First-principles data

amorphous InGaZnO4 of low density (4.75 g/cm³), O atom (neighbours Ga at 1.84 Å (which has 4 O), Ga at 1.88 Å (3 O), In at 2.16 Å (5 O); 2.53 Å from the defect) at an O vacancy holding one H (charge 0; as H on metal; the missing O was bonded to 2 In and 1 Ga; nearest metals Ga at 1.8 Å, In at 2.2 Å, In at 2.4 Å, Ga at 3.3 Å and Zn at 3.3 Å); LAK on r2SCAN geometries (remark: a learned potential made the glass; it may ionize in a larger cell; this form is never the stable one in HSE06); net s spin on the atom (in its PAW sphere) 0.018 electrons; net p spin on the atom (in its PAW sphere) 0.050 electrons
amorphous indium-gallium oxide (1:1 In:Ga), O atom (neighbours Ga at 1.85 Å (which has 4 O), Ga at 1.86 Å (3 O), In at 2.16 Å (5 O); 2.89 Å from the defect) at an O vacancy (charge +1; the missing O was bonded to 3 Ga; nearest metals Ga at 2.0 Å, Ga at 2.0 Å, Ga at 2.4 Å, In at 3.4 Å and Ga at 3.7 Å); HSE06 on r2SCAN geometries (remark: a learned potential made the glass; it may ionize in a larger cell; this form is never the stable one in HSE06); net s spin on the atom (in its PAW sphere) 0.011 electrons; net p spin on the atom (in its PAW sphere) 0.038 electrons
In-Ga-Zn oxide (amorphous, 1:3:6 metal atomic ratio), O atom (neighbours Ga at 1.86 Å (which has 3 O), Ga at 1.90 Å (4 O), Zn at 2.15 Å (5 O), Zn at 2.22 Å (4 O); 2.67 Å from the defect) at an O vacancy (charge +1; the missing O was bonded to 1 In, 1 Ga and 2 Zn; nearest metals Ga at 1.9 Å, Zn at 2.0 Å, Zn at 2.3 Å, In at 2.8 Å and Ga at 3.5 Å); LAK on r2SCAN geometries (remark: a learned potential made the glass; this form is never the stable one in HSE06); net s spin on the atom (in its PAW sphere) 0.008 electrons; net p spin on the atom (in its PAW sphere) 0.076 electrons
amorphous gallium-zinc oxide (1:5 Ga:Zn), Zn atom (neighbours O at 1.93, 1.94, 1.94 and 2.13 Å; nearest metal Zn at 2.87 Å; 7.24 Å from the defect) at an O vacancy holding one H (charge 0; as H on metal; the missing O was bonded to 1 Ga and 2 Zn; nearest metals Zn at 1.8 Å, Zn at 2.1 Å, Zn at 2.7 Å, Zn at 2.8 Å and Ga at 2.8 Å); LAK on r2SCAN geometries (remark: a learned potential made the glass; the structure isn't a minimum in HSE06; this form is never the stable one in HSE06); net s spin on the atom (in its PAW sphere) 0.001 electrons; net p spin on the atom (in its PAW sphere) 0.003 electrons; net d spin on the atom (in its PAW sphere) 0.003 electrons
In-Ga-Zn oxide (amorphous, 5:1:6 metal atomic ratio), In atom (neighbours O at 2.05, 2.14, 2.26 and 2.33 Å; nearest metal Zn at 2.76 Å; 2.83 Å from the defect) with the most spin in its sphere at an O vacancy holding one H (charge 0; as H on metal; the missing O was bonded to 3 In and 1 Zn; nearest metals Zn at 1.9 Å, In at 2.5 Å, Zn at 2.6 Å, In at 2.6 Å and In at 2.8 Å); LAK on r2SCAN geometries (remark: a learned potential made the glass; the structure isn't a minimum in HSE06; it may ionize in a larger cell; this form is never the stable one in HSE06); net s spin on the atom (in its PAW sphere) 0.104 electrons; net p spin on the atom (in its PAW sphere) 0.047 electrons; net d spin on the atom (in its PAW sphere) 0.002 electrons
amorphous indium-zinc oxide (1:3 In:Zn), Zn atom (neighbours O at 1.98, 2.04, 2.09 and 2.35 Å; nearest metal Zn at 2.76 Å; 1.94 Å from the defect) at an O vacancy (charge +1; the missing O was bonded to 1 In and 3 Zn; nearest metals Zn at 1.9 Å, Zn at 1.9 Å, Zn at 2.5 Å, In at 2.6 Å and In at 3.3 Å); HSE06 on r2SCAN geometries (remark: a learned potential made the glass; it may ionize in a larger cell; this form is never the stable one in HSE06); net s spin on the atom (in its PAW sphere) 0.048 electrons; net p spin on the atom (in its PAW sphere) 0.032 electrons; net d spin on the atom (in its PAW sphere) 0.003 electrons
Ga$_2$O$_3$ (amorphous), Ga atom (neighbours O at 1.87, 1.89, 1.92, 1.97 and 1.99 Å; nearest metal Ga at 2.90 Å; 4.7 Å from the defect) at an O vacancy (charge +1; the missing O was bonded to 3 Ga; nearest metals Ga at 1.7 Å, Ga at 2.1 Å, Ga at 2.4 Å, Ga at 3.2 Å and Ga at 3.4 Å); DFT (r2SCAN) (remark: a learned potential made the glass; this form is never the stable one in HSE06); net s spin on the atom (in its PAW sphere) 0.008 electrons; net p spin on the atom (in its PAW sphere) 0.006 electrons; net d spin on the atom (in its PAW sphere) 0.001 electrons
amorphous gallium-zinc oxide (5:1 Ga:Zn), Zn atom (neighbours O at 1.93, 1.96, 2.02 and 2.24 Å; nearest metal Ga at 2.89 Å; 4.42 Å from the defect) at an O vacancy holding one H (charge 0; as H on metal; the missing O was bonded to 3 Ga; nearest metals Ga at 1.9 Å, Ga at 1.9 Å, Ga at 2.0 Å, Ga at 3.6 Å and Zn at 3.7 Å); HSE06 on r2SCAN geometries (remark: a learned potential made the glass; this form is never the stable one in HSE06); net s spin on the atom (in its PAW sphere) 0.003 electrons; net p spin on the atom (in its PAW sphere) 0.002 electrons; net d spin on the atom (in its PAW sphere) 0.002 electrons